Computed values

rhombohedral TiMoN2 (R-3m) / SevenNet-l3i5 (machine-learned potential) / volume 10 Å³ per atom